Computed values

DD-PBE0 on HSE06 geometries predicts that Mn replacing Zr (Mn(Zr)) in monoclinic ZrO2 (P21/c) (charge +2, spin 1/2, about C1 symmetry, nucleus: Mn with 6 O at 1.84 to 2.00 Å, part of the defect and with the most spin) (remark: transition-metal guests' couplings missed their lab check; the ground state is unsure; may be spin-contaminated; the orbital term is left out, and may be large) has an isotropic ⁵⁵Mn hyperfine coupling a of -339 MHz and an axial ⁵⁵Mn hyperfine coupling b (A∥ = a + 2b) of 17.0 MHz.
DD-PBE0 on HSE06 geometries predicts that Mn replacing Ti (Mn(Ti)) in anatase (TiO2) (charge 0, spin 3/2, about D2d symmetry, nucleus: Mn with 6 O at 1.89 to 1.90 Å, part of the defect and with the most spin) (remark: transition-metal guests' couplings missed their lab check; the orbital term is left out, and may be large) has an isotropic ⁵⁵Mn hyperfine coupling a of -128 MHz and an axial ⁵⁵Mn hyperfine coupling b (A∥ = a + 2b) of 0.41 MHz.
PBEsol on HSE06 geometries gives Mn replacing Hf (Mn(Hf)) in ordered Hf0.5Zr0.5O2 (Pc) (polar orthorhombic phase, Hf and Zr in alternate (001) planes, charge -2, spin 5/2, about C1 symmetry, nucleus: Mn with 6 O at 2.09 to 2.34 Å, part of the defect and with the most spin) (remark: transition-metal guests' couplings missed their lab check; the orbital term is left out, and may be large) an isotropic ⁵⁵Mn hyperfine coupling a of -132 MHz and an axial ⁵⁵Mn hyperfine coupling b (A∥ = a + 2b) of 0.64 MHz.
r2SCAN on HSE06 geometries gives Li on Ga's site next to Mn on Ga's site in wurtzite GaN (P63mc) (charge -2, spin 2, about Cs symmetry, nucleus: Mn with 4 N at 1.85 to 2.04 Å, part of the defect and with the most spin) (remark: transition-metal guests' couplings missed their lab check; the orbital term is left out, and may be large) an isotropic ⁵⁵Mn hyperfine coupling a of -78.3 MHz and an axial ⁵⁵Mn hyperfine coupling b (A∥ = a + 2b) of -20.0 MHz.
r2SCAN on HSE06 geometries predicts that Mn replacing Al (Mn(Al)) in AlN (charge -1, spin 5/2, about C3v symmetry, nucleus: Mn with 4 N at 2.06 to 2.08 Å, part of the defect and with the most spin) (remark: transition-metal guests' couplings missed their lab check; the orbital term is left out, and may be large) has an isotropic ⁵⁵Mn hyperfine coupling a of -74.1 MHz and an axial ⁵⁵Mn hyperfine coupling b (A∥ = a + 2b) of 0.17 MHz.
HSE06 gives Mn replacing Hf (Mn(Hf)) in HfSiO4 (I41/amd) (charge -1, spin 2, about C2v symmetry, nucleus: Mn with 6 O at 1.97 to 2.22 Å, part of the defect and with the most spin) (remark: transition-metal guests' couplings missed their lab check; the orbital term is left out, and may be large) an isotropic ⁵⁵Mn hyperfine coupling a of -155 MHz and an axial ⁵⁵Mn hyperfine coupling b (A∥ = a + 2b) of -31.3 MHz.